DFT results

- monoclinic Ga1 H5 Ra1 (P2_1): r²SCAN shifted to the HSE06 gap static refractive index n(0) 1.88, optical permittivity ε_opt 3.52, index of refraction n for 589 nm light 1.93, long-wavelength birefringence 0.009, birefringence at 589 nm 0.010, νd 25
- hexagonal Ga3 Mg10 Zn3 (P-62m): DFT-r2SCAN average QTAIM charge of Mg 1.45 e, average QTAIM charge of Zn -2.27 e, average QTAIM charge of Ga -2.56 e
- triclinic C13H12N2O (P-1): r²SCAN+rVV10 C11 23.1 GPa, C12 10.7 GPa, C13 8.8 GPa, C22 18.4 GPa, C23 8.5 GPa, C33 30.1 GPa
- orthorhombic Al4 Co1 Ni1 Y2 (Amm2): DFT-r2SCAN bulk elastic modulus 97 GPa